Computed values

formula; case; method; remark; ΔE_B(Zr 3d) relative to the perfect crystal [eV]; core-hole screening component of the zirconium 3d XPS chemical shift vs. the defect-free crystal [eV]
m-zirconium oxide; Si–F defect pair (Si_Zr–F_O), charge -1, on the O site with 4 Zr at 2.15 to 2.27 Å, atom: Zr with 6 O at 2.01 to 2.22 Å and 1 F at 2.21 Å, 2.2 Å from the defect; r2SCAN ΔSCF; "such values missed their lab check, which had only other elements; less sure, as charge may have moved towards the hole"; -0.48; -0.35